Simulation summary

At the HSE level, Ac1 N4 V1 Zn2 (I$\bar{4}$2m) (+1% [001] uniaxial strain) shows a calculated bandgap of 2.36 eV. According to MACE-MPA-0 (machine-learned potential), Pb3MgS2Se2 (R-3m) (remark: without LO-TO splitting) has a highest phonon wavenumber at q = 0 (without LO–TO splitting) of 253 1/cm.